{"compound": "Al2 As3 Ga8 N4 P3", "space_group": "No. 6", "method": "r2SCAN", "mean distance from P to its 4 nearest neighbours [Å]": 2.303, "mean distance from As to its 4 nearest neighbours [Å]": 2.360}
{"compound": "Ga4 In1 P4 Sb1", "space_group": "No. 8", "method": "r2SCAN", "mean distance from P to its 4 nearest neighbours [Å]": 2.425}
{"compound": "Al3 As2 Bi1 Ga1 P1", "space_group": "No. 8", "method": "HSE06", "mean distance from P to its 4 nearest neighbours [Å]": 2.425, "mean distance from As to its 4 nearest neighbours [Å]": 2.489}
{"compound": "B8As3P5", "space_group": "Cm", "method": "HSE06", "mean distance from P to its 4 nearest neighbours [Å]": 1.968, "mean distance from As to its 4 nearest neighbours [Å]": 2.048}
{"compound": "Cd2Al8As7PS2", "space_group": "Pm", "method": "r2SCAN", "mean distance from P to its 4 nearest neighbours [Å]": 2.405, "mean distance from As to its 4 nearest neighbours [Å]": 2.465}
{"compound": "As2 Ga6 N1 P3", "space_group": "No. 6", "method": "r2SCAN", "mean distance from P to its 4 nearest neighbours [Å]": 2.343}
{"compound": "As3 Cd4 Ge4 P5", "space_group": "No. 8", "method": "PBEsol", "mean distance from P to its 4 nearest neighbours [Å]": 2.453, "mean distance from As to its 4 nearest neighbours [Å]": 2.558}
{"compound": "Al2 Ga5 N5 P2", "space_group": "No. 8", "method": "r2SCAN", "mean distance from P to its 4 nearest neighbours [Å]": 2.277}
{"compound": "As2 In8 P1 Sb5", "space_group": "No. 8", "method": "r2SCAN", "mean distance from P to its 4 nearest neighbours [Å]": 2.627, "mean distance from As to its 4 nearest neighbours [Å]": 2.692}
{"compound": "As2 Ga5 P2 Sb1", "space_group": "No. 8", "method": "r2SCAN", "mean distance from P to its 4 nearest neighbours [Å]": 2.390}
{"compound": "As1 Na1 O7 P1 Sc1", "space_group": "No. 1", "method": "HSE06", "mean distance from P to its 4 nearest neighbours [Å]": 1.538}
{"compound": "In3GaAsPSb2", "space_group": "Amm2", "method": "r2SCAN", "mean distance from P to its 4 nearest neighbours [Å]": 2.577}
{"compound": "LiH₄PCO₃", "space_group": "No. 14", "method": "HSE06+D3", "mean distance from P to its 4 nearest neighbours [Å]": 1.594}
{"compound": "Al2 As1 Ga5 N5 P1", "space_group": "No. 8", "method": "r2SCAN", "mean distance from P to its 4 nearest neighbours [Å]": 2.285, "mean distance from As to its 4 nearest neighbours [Å]": 2.345}
{"compound": "As4 Fe4 P1 Sb3", "space_group": "No. 8", "method": "r2SCAN", "mean distance from P to its 4 nearest neighbours [Å]": 2.355, "mean distance from Sb to its 4 nearest neighbours [Å]": 2.541}
{"compound": "As3 Ba2 Mn2 P1 Rh2", "space_group": "No. 5", "method": "PBEsol", "mean distance from P to its 4 nearest neighbours [Å]": 2.257, "mean distance from As to its 4 nearest neighbours [Å]": 2.379}
{"compound": "As1 In5 N1 P1 Sb2", "space_group": "No. 6", "method": "PBEsol", "mean distance from P to its 4 nearest neighbours [Å]": 2.560, "mean distance from As to its 4 nearest neighbours [Å]": 2.623}
{"compound": "Al1 As1 Ga3 P3", "space_group": "No. 6", "method": "r2SCAN", "mean distance from P to its 4 nearest neighbours [Å]": 2.370}
{"compound": "As1 In2 N8 P1 Zn4", "space_group": "No. 6", "method": "PBEsol", "mean distance from P to its 4 nearest neighbours [Å]": 1.670, "mean distance from As to its 4 nearest neighbours [Å]": 1.813}
{"compound": "P6 Pt4 Sr1", "space_group": "No. 15", "method": "r2SCAN", "mean distance from P to its 4 nearest neighbours [Å]": 2.354}
{"compound": "As3 Be1 Mg1 P1 Si2", "space_group": "No. 1", "method": "r2SCAN", "mean distance from P to its 4 nearest neighbours [Å]": 2.313}
{"compound": "Al1 As3 In5 P1 Sb2", "space_group": "No. 6", "method": "r2SCAN", "mean distance from P to its 4 nearest neighbours [Å]": 2.593, "mean distance from As to its 4 nearest neighbours [Å]": 2.648}
{"compound": "As2 Mo2 P1", "space_group": "No. 8", "method": "r2SCAN", "mean distance from P to its 4 nearest neighbours [Å]": 2.455, "mean distance from As to its 4 nearest neighbours [Å]": 2.533}
{"compound": "As1 Ba2 Ni2 P3 V2", "space_group": "No. 5", "method": "r2SCAN", "mean distance from P to its 4 nearest neighbours [Å]": 2.312, "mean distance from As to its 4 nearest neighbours [Å]": 2.420}